Simulation summary

When amorphous arsenic-tellurium-selenium (10 at.% As, 37 at.% Te and 53 at.% Se) is calculated with DFT-r2SCAN (remark: a learned potential made the glass), the dielectric constant κ (static) is 18.4.